Calculated properties

DFT-HSE06 predicts that rhombohedral B13C2 has a calculated energy gap of 0.00 eV.